HfZr3S3Se5 in P3m1 was studied in rVV10 (remark: doubtful: the gap is so narrow that the bands may be inverted), where its directionally averaged hole effective mass (harmonic mean) equals 0.269 m_e. Within r2SCAN, K3Ta2NbO9 in P-3m1 (remark: doubtful) is found to have a directionally averaged hole effective mass (harmonic mean) of 1.476 m_e.